Calculations on Ag2SrSiSe4 (I-42m) with HSE06 yield a calculated band-gap energy of 0.95 eV.
With r²SCANh, we obtain for Cu2Pd3F10 (#14) a calculated band-gap energy of 2.57 eV.